{"compound": "K2BrCl8", "space_group": "P-1", "method": "r2SCAN+rVV10", "net magnetic moment [μB per atom]": 0.00}
{"compound": "CuPtO4", "space_group": "I4_1md", "method": "r2SCAN", "net magnetic moment [μB per atom]": 0.17}